DFT results

r2SCAN+rVV10//rev-vdW-DF2 gives the reaction cyclo[C(CH2CH3)(SiH3)CHCHCHCH]* → cyclo[C(CH2CH3)(SiH2)CHCHCHCH]* + H* on Co/Si-terminated CoSi2(110) (remark: the same calculation in rev-vdW-DF2 missed its lab check; the barrier may be too low, as DFT didn't follow the whole path; it probably has a faster way to split) a forward activation barrier from the adsorbed reactant of 1.14 eV and a transition-state energy relative to the gas-phase reactant of -0.81 eV.